First-principles data

tetragonal Ti₅SiMo₂Ru₄ (I4/mmm) by SevenNet-0 (machine-learned potential) => G_Hill 48.60 GPa, Young's modulus (Voigt–Reuss–Hill average) 134.9 GPa, Γ-point frequency of the computational cell's topmost phonon branch 270.8 cm⁻¹, ΔH_mix relative to Ti₃MoRu₂ (P4/mmm) and Si₃MoRu₂ (P4/mmm) -13.13 meV/atom, VRH Poisson's ratio 0.388, isotropic aggregate VP 5.725 km/s